Computed values

Q: What does r2SCAN give for an unsupported 0.72-nm-thick nanosheet with (110) faces, made of ScAl₃ [#221] (5 atomic layers thick, Al-terminated top and bottom, top side covered with 4.2 ordered O adatoms per nm², current in the [001] direction at 300 K) (remark: not checked against measurements)?
A: The Sharvin conductance per width GSh/W at a Fermi-level offset of -0.2 eV is 3.88 G₀/nm, the Sharvin conductance per width GSh/W at a Fermi-level offset of -0.1 eV is 3.17 G₀/nm, the Sharvin conductance per width GSh/W at a Fermi-level offset of +0.1 eV is 3.77 G₀/nm and the Sharvin conductance per width GSh/W at a Fermi-level offset of +0.2 eV is 4.00 G₀/nm.

Task: estimate the r2SCAN result for an unsupported 2.35-nm-thick nanosheet with (110) faces, made of Nb [#229] (10-layer slab at 300 K, current in the [001] direction) (remark: not checked against measurements).
Answer: ballistic Landauer conductance per width 52.1 G₀/nm, specific ballistic conductance Gb/A 1.72 ×10¹⁵ S/m², ballistic conductance per unit area normalised by its bulk value 0.901 and σ/σ_bulk (same constant τ) 0.821

Q: What does r2SCAN give for an unsupported 0.74-nm-thick nanosheet with (111) faces, made of AlNi [#221] (9 atomic layers thick, Al-terminated top and bottom, top side covered with 7.1 ordered F adatoms per nm², current in the [1-21] direction at 300 K) (remark: not checked against measurements)?
A: The ballistic Landauer conductance per width is 8.54 G₀/nm, the specific ballistic conductance Gb/A is 0.890 ×10¹⁵ S/m², the ballistic conductance per unit area normalised by its bulk value is 0.850, the σ/σ_bulk (same constant τ) is 0.791 and the ballistic conductance normalised by that of the bare film for the same transport direction is 0.941.

Task: estimate the r2SCAN result for an unsupported 1.82-nm-thick nanosheet with (110) faces, made of WSi₂ [#139] (8-layer slab at 300 K, current in the [1-1-1] direction) (remark: not checked against measurements).
Answer: ballistic Landauer conductance per width 7.68 G₀/nm, specific ballistic conductance Gb/A 0.327 ×10¹⁵ S/m², ballistic conductance per unit area normalised by its bulk value 2.15 and σ/σ_bulk (same constant τ) 0.966

Task: estimate the PBEsol + non-self-consistent spin-orbit coupling result for an unsupported 0.39-nm-thick nanosheet with (100) faces, made of Pt [#225] (2-layer slab at 300 K, current in the [011] direction) (remark: not checked against measurements).
Answer: Sharvin conductance per width GSh/W at a Fermi-level offset of -0.2 eV 6.22 G₀/nm, Sharvin conductance per width GSh/W at a Fermi-level offset of -0.1 eV 6.56 G₀/nm, Sharvin conductance per width GSh/W at a Fermi-level offset of +0.1 eV 5.70 G₀/nm and Sharvin conductance per width GSh/W at a Fermi-level offset of +0.2 eV 5.31 G₀/nm

Q: What does r2SCAN give for a free-standing 2.9 nm thick (110) film of Mo [Im-3m] (13 atomic layers, with 7.1 N atoms/nm² adsorbed in an ordered layer on the top face, 300 K, current along [001]) (remark: not checked against measurements)?
A: The Sharvin conductance per width GSh/W at a Fermi-level offset of -0.2 eV is 35.2 G₀/nm, the Sharvin conductance per width GSh/W at a Fermi-level offset of -0.1 eV is 35.4 G₀/nm, the Sharvin conductance per width GSh/W at a Fermi-level offset of +0.1 eV is 33.1 G₀/nm and the Sharvin conductance per width GSh/W at a Fermi-level offset of +0.2 eV is 36.3 G₀/nm.

Task: estimate the PBEsol + non-self-consistent spin-orbit coupling on rescaled r²SCAN geometries result for an unsupported 0.45-nm-thick nanosheet with (100) faces, made of AlRu [#221] (conduction along [010] at 300 K, 3 layers of atoms, each face ending in aluminum) (remark: not checked against measurements; run without spin, though it may be magnetic).
Answer: Sharvin conductance per width GSh/W at a Fermi-level offset of -0.2 eV 2.73 G₀/nm, Sharvin conductance per width GSh/W at a Fermi-level offset of -0.1 eV 3.20 G₀/nm, Sharvin conductance per width GSh/W at a Fermi-level offset of +0.1 eV 5.01 G₀/nm and Sharvin conductance per width GSh/W at a Fermi-level offset of +0.2 eV 5.11 G₀/nm

Q: What does r2SCAN give for a free-standing 0.41 nm thick (100) film of Au [Fm-3m] (2 atomic layers, 300 K, current along [001]) (remark: not checked against measurements)?
A: The ballistic Landauer conductance per width is 5.45 G₀/nm, the specific ballistic conductance Gb/A is 1.02 ×10¹⁵ S/m², the ballistic conductance per unit area normalised by its bulk value is 1.18 and the σ/σ_bulk (same constant τ) is 1.12.

Task: estimate the RPBE on rescaled r²SCAN geometries result for an unsupported 1.17-nm-thick nanosheet with (010) faces, made of NiSi [#62] (slab of 7 atomic layers, ordered O adlayer (3.5 atoms/nm²) on the top surface, 300 K, transport along [001]) (remark: not checked against measurements).
Answer: ballistic Landauer conductance per width 5.05 G₀/nm, specific ballistic conductance Gb/A 0.330 ×10¹⁵ S/m², ballistic conductance per unit area normalised by its bulk value 0.674, σ/σ_bulk (same constant τ) 0.341 and ballistic conductance normalised by that of the bare film for the same transport direction 0.743

Task: estimate the RPBE on rescaled r²SCAN geometries result for an unsupported 0.72-nm-thick nanosheet with (100) faces, made of Cu [#225] (4-layer slab at 300 K, current in the [011] direction) (remark: not checked against measurements).
Answer: ballistic Landauer conductance per width 10.7 G₀/nm, specific ballistic conductance Gb/A 1.13 ×10¹⁵ S/m², ballistic conductance per unit area normalised by its bulk value 1.01 and σ/σ_bulk (same constant τ) 0.919

Task: estimate the RPBE on rescaled r²SCAN geometries result for an unsupported 1.35-nm-thick nanosheet with (110) faces, made of Rh [#225] (10-layer slab at 300 K, current in the [001] direction) (remark: not checked against measurements; functionals differ widely on its moments).
Answer: Sharvin conductance per width GSh/W at a Fermi-level offset of -0.2 eV 23.4 G₀/nm, Sharvin conductance per width GSh/W at a Fermi-level offset of -0.1 eV 23.4 G₀/nm, Sharvin conductance per width GSh/W at a Fermi-level offset of +0.1 eV 25.7 G₀/nm and Sharvin conductance per width GSh/W at a Fermi-level offset of +0.2 eV 29.0 G₀/nm

Task: estimate the RPBE on rescaled r²SCAN geometries result for an unsupported 0.62-nm-thick nanosheet with (110) faces, made of CoSi [#198] (12 atomic planes, top and bottom surfaces Si-terminated, each truncated 0.58 Å outside the adjacent Co/Si plane, at 300 K with current in the [1-10] direction) (remark: not checked against measurements; functionals differ widely on its moments).
Answer: ballistic Landauer conductance per width 2.77 G₀/nm, specific ballistic conductance Gb/A 0.341 ×10¹⁵ S/m², ballistic conductance per unit area normalised by its bulk value 4.52, σ/σ_bulk (same constant τ) 5.39 and majority-spin ballistic conductance fraction G_maj/(G_maj + G_min) 69 %